Computed values

Calculations on the ligand transfer F* + SiCl3(CH3) → Cl* + SiFCl2(CH3), which hands Cl to a top Al atom (originally bonded to 5 F) on α-AlF3(01-12) at its fivefold site (1.92 nm² cell) with RPBE//r2SCAN+rVV10 (remark: not checked against measurements) yield an energy of the deepest minimum found relative to the separated reactants of -0.30 eV.
With ωB97M-V//r2SCAN+rVV10, we obtain for the ligand transfer F* + BCl3 → Cl* + BFCl2, which hands Cl to the added Zr atom (originally bonded to 6 F) on β-ZrF4(100) + 1 ZrF4 unit (1.54 nm² supercell) (remark: not checked against measurements) an energy of the deepest minimum found relative to the separated reactants of -0.88 eV and a reaction energy from the most strongly bound state found to the separated products of 0.55 eV.